CaO2 (Immm, no. 71), (001) facet, film thickness 9.1 Å; optB88-vdW; electron affinity (EA): 2.58 eV
PtSe2, isolated sheet; DFT-HSE06; electron affinity (EA): 4.06 eV
In4NP3 (P3m1, no. 156), (11-20) facet, film thickness 4.0 Å; DFT-HSE06; electron affinity (EA): 3.31 eV
Pb2Sn4S3Se3 (P2/m, no. 10), (110) facet, film thickness 7.2 Å; DFT-r2SCAN; electron affinity (EA): 4.32 eV
MnGa2O4 (C2/m, no. 12), (110) facet, film thickness 8.6 Å; DFT-HSE06 (remark: not the ground state); electron affinity (EA): 3.49 eV
ordered Sn0.5Ge0.25Si0.25 (P2_1/m, no. 11), (001) facet, slab thickness 14.0 Å, H-passivated; DFT-HSE06; electron affinity (EA): 3.78 eV
BaZrWN4 (P2_1/m, no. 11), (100) facet, film thickness 10.9 Å; DFT-HSE06; electron affinity (EA): 2.90 eV
Bi2Te2Se (P2_1/m, no. 11), (010) facet, film thickness 6.5 Å; DFT-PBEsol (remark: doubtful: the cell's symmetry or starting geometry may have kept it from a lower structure); electron affinity (EA): 4.59 eV
KTlCdSnTe4 (I222, no. 23), (010) facet, film thickness 12.6 Å; DFT-r2SCAN; electron affinity (EA): 4.19 eV
CdBr2 (R-3m, no. 166), isolated sheet, 2L; MVS; electron affinity (EA): 3.48 eV
La2Hf2O5Se2 (I4/mmm), (101) surface, 12.0 Å film; DFT-PBEsol; electron affinity (EA): 2.41 eV
Cu2SnS3 (Fdd2, no. 43), (010) facet, film thickness 17.1 Å; r2SCAN+SOC; electron affinity (EA): 4.84 eV